First-principles data

Compound	Symmetry	Method	Remark	net spin moment [μB per atom]
CrCs₂Cl₆	I4/mmm	r2SCAN+U	the magnetic order is undecided	0.0